Task: estimate the HSE06 result for La on the In site (La_In) in wurtzite InN (charge-neutral).
Answer: d(La–N) for the 3 closest N atoms 2.33 Å, harmonic lanthanum–nitrogen stretch constant for the 3 closest nitrogen atoms 6.7 eV/Å², distance between La and its 4th closest N neighbour 2.37 Å and spring constant along the line from lanthanum to the 4th closest nitrogen atom 5.6 eV/Å²